GGA-PBEsol gives neutral Ti on the Sb site in half-Heusler CoTiSb (24-atom host supercell) a largest local spin magnetic moment μ$_{spin}$ of 0.218 μ_B. r²SCAN predicts that a neutral O vacancy (6-fold site) in double perovskite MoZnSr$_{2}$O$_{6}$ [I4/m, no. 87] (30-atom host supercell) (remark: doubtful) has a largest local spin magnetic moment μ$_{spin}$ of 0.474 μ_B.